Calculated properties

Q: What does hybrid DFT (HSE06) give for Ba4 O12 Ti1 Zr3 [P4/mmm, #123]?
A: The theoretical E_gap is 3.37 eV.

Q: What does r2SCANh give for Cd7 Cu16 Pd1 S24 Si8 Te8 [Cm, #8]?
A: The energy relative to competing phases is 66 meV/atom.

Q: What does r2SCAN+rVV10 give for Al1 La3 S7 Zn1 [P63, #173]?
A: The theoretical E_gap is 2.64 eV.

Q: What does r2SCAN+rVV10 give for Hf1 N1 O3 Rb2 Y1 [Cmce, #64]?
A: The volume is 16.1 Å³/atom.

Task: estimate the DFT (r2SCAN) result for Mn1 Pt4 [C2/m, #12].
Answer: enthalpy of formation -0.40 eV atom⁻¹

Q: What does DFT (r2SCAN) give for the As5 Lu3 O12(01-12) surface [R3, #146] (remark: perhaps lowered by a distortion)?
A: The surface energy is 0.76 J/m^2.

Q: What does DFT (r2SCAN) give for Ge2 K1 La5 O6 Zn2 [P-3m1, #164]?
A: The volume is 19.5 Å³/atom.

Task: estimate the r2SCAN+rVV10 result for the copper indium telluride(010) surface [Pmc21, #26].
Answer: surface energy 0.29 J/m^2